compound  case  functional  remark  result
O-site F dopant in a-Ga2O3  Fermi level at the CB minimum, reservoirs ½F2 and ½O2  DD-PBE0  a learned potential made the glass; not checked against measurements  std. dev. of formation energy over sites, q = +1 0.34 eV
amorphous indium gallium zinc oxide (In:Ga:Zn = 1:1:2 in atomic ratio) with interstitial chlorine  E_F − E_CBM = 0, Δμ = 0 with respect to ½Cl2  r²SCAN  a learned potential made the glass; not checked against measurements  std. dev. of formation energy over sites, q = -1 0.41 eV
O vacancy in amorphous In–Sn–Zn–O with a cation ratio In:Sn:Zn of 4:1:1  E_F − E_CBM = 0, Δμ = 0 with respect to ½O2  HSE06 (relaxed in HSE06)  a learned potential made the glass; not checked against measurements; some of its traps are shallow in r2SCAN, and may ionise in a larger cell; at some sites another trap is over 1 eV lower  std. dev. of formation energy over sites, q = 0 0.56 eV
H_O in a-InLaO (In:La = 5:1)  Fermi level at the CB minimum, reservoirs ½O2 and ½H2  HSE06 (relaxed in HSE06)  a learned potential made the glass; not checked against measurements; some of its traps are shallow in r2SCAN, and may ionise in a larger cell  std. dev. of formation energy over sites, q = -1 0.66 eV
oxygen vacancy (V_O) in amorphous indium tin oxide with In:Sn = 5:1  E_F − E_CBM = 0, Δμ = 0 with respect to ½O2  HSE06  a learned potential made the glass; not checked against measurements; some of its traps are shallow in r2SCAN, and may ionise in a larger cell; at some sites another trap is over 1 eV lower  std. dev. of formation energy over sites, q = 0 0.79 eV
amorphous gallium zinc oxide (2:1 Ga:Zn) with one O replaced by F  Fermi level at the CB minimum, reservoirs ½F2 and ½O2  HSE06 (relaxed in HSE06)  a learned potential made the glass; not checked against measurements  std. dev. of formation energy over sites, q = +1 0.42 eV; std. dev. of formation energy over sites, q = -1 0.51 eV
oxygen vacancy (V_O) in amorphous indium yttrium oxide with In:Y = 5:1  E_F − E_CBM = 0, Δμ = 0 with respect to ½O2  HSE06 (relaxed in HSE06)  a learned potential made the glass; not checked against measurements  std. dev. of formation energy over sites, q = +2 0.52 eV
oxygen vacancy (V_O) in amorphous indium tungsten oxide with In:W = 14:1  E_F − E_CBM = 0, Δμ = 0 with respect to ½O2  r²SCAN  a learned potential made the glass; not checked against measurements; single trapped electrons weren't searched, and may be lower in hybrids; some of its traps are shallow in r2SCAN, and may ionise in a larger cell; at some sites another trap is over 1 eV lower  std. dev. of formation energy over sites, q = 0 0.85 eV